DFT results

crystal	case	method	remark	ΔE of reaction with adsorbates at infinite separation [eV]
the reaction CHOH* → CH* + OH* on Ir(111) precovered with 5.8 CH3C per nm²	1.03 nm² cell	rev-vdW-DF2	not checked against measurements	-0.20